crystal & case & functional & WBI(Hf–O_leaving) & IAO atomic charge at the Hf centre [e] & intrinsic atomic orbital (IAO) charge of the departing oxygen [e] \\
\hline
first transition state in the aqueous cleavage of the Hf-O bond of Hf(OH)3-OTi(OH)3 (a cluster model of doped or mixed HfO2) by H2O2 (keeping its O-O bond) & 3 further explicit waters, etchant at 1 mol/L, a path on which the metal first binds the new group; at this point: Hf-O forms and 2 H transfers & ωB97M-V/SMD//B3LYP-D4 & 0.68 & 1.76 & -0.76 \\